Calculated properties

W at the Σ13 (431)[-111] symmetric tilt grain boundary in fcc Cu, on the most open Cu site of the GB, 1 solute/0.98 nm² by r2SCAN (remark: this method missed its lab check) → E_seg relative to a substitutional site in bulk Cu (negative if bound) -0.47 eV
Ga at the Cu(111)/α-quartz SiO2(0001) coincidence interface with O-terminated SiO2, interfacial solute density of one atom per 0.66 nm², 4:1 surface cells in coincidence at 0°, SiO2 side strained by 2.8% and 2.8% by RPBE (remark: not checked against measurements; an idealized interface, with no sites tried inside the SiO2) → segregation energy at the most stable site, relative to a substitutional site in bulk Cu (negative = favorable segregation) -0.54 eV
Os segregant at the coincidence interface between Cu(111) and β-Si3N4(0001), interfacial solute density of one atom per 0.50 nm², 9:1 surface cells in coincidence at 0°, Si3N4 side strained by -0.3% and -0.3% by RPBE (remark: not checked against measurements; an idealized interface, with no sites tried inside the Si3N4) → segregation energy at the most stable site, relative to a substitutional site in bulk Cu (negative = favorable segregation) -0.40 eV
Re at the coincidence interface of Cu(111) with Si-terminated 3C-SiC(111), substituting for Cu 0.7 Å from the interface plane, one solute atom per 0.72 nm², matched at 13:9 surface cells, rotated by 13.9°, SiC strained by -1.4% and -1.4% by r2SCAN (remark: not checked against measurements; an idealized interface, with no sites tried inside the SiC) → E_seg relative to a substitutional site in bulk Cu (negative if bound) -0.80 eV